Calculated properties

zirconia (Pca2₁), point defect Au_{Zr}
functional: r2SCAN meta-GGA
remark: the spin is unsure
local moment on the Au atom (charge -2, in its PAW sphere): 0.52 μB